Simulation summary

Calculations on marcasite-type ruthenium dinitride with DFT-HSE06 yield an atomic volume of 8.8 Å³ per atom. With PBEsol+SOC, we obtain for CoPt2Cu (space group P4/mmm) a net magnetization of 0.63 Bohr magnetons per atom. Calculations on CrCu₂ScN (space group P4/mmm) with DFT-HSE06 (remark: doubtful) yield an atomic volume of 13.4 Å³ per atom. With r2SCAN+D3(BJ), we obtain for Li₂SrPbBi₂ (space group P3̄m1) an average electron effective mass of 0.08 m_0. With DFT-r2SCAN, we obtain for Cd₂HgSTe₂ (space group P3m1) (remark: without LO-TO splitting) a highest Γ-point phonon frequency of 257 cm^-1. Calculations on MgBe2HgTe4 (space group P-42m) with DFT-r2SCAN yield a formation energy from the elements of -0.49 eV per atom. Calculations on SnTi₃C₂Ge₂ (space group Pmm2) with DFT-PBEsol yield a density ρ of 5.002 g/cc, an average distance from each atom to its closest neighbor of 2.165 Å, a unit cell dimension a of 3.310 Å, a unit-cell edge length b of 3.347 Å, a lattice parameter c of 12.93 Å and an average distance from the Ti site to its 2 nearest neighbors of 1.972 Å. Calculations on IrAl₇ (space group Pmmm) with DFT-PBEsol yield a Debye temperature (elastic) of 465.9 K.